DFT results

Ga2AlInO6 (space group R3, No. 146) by revPBE (remark: doubtful: it includes the strain energy of another functional's geometry) => energy of mixing from GaAlO3 and GaInO3 in the R-3 structure 28.91 meV/atom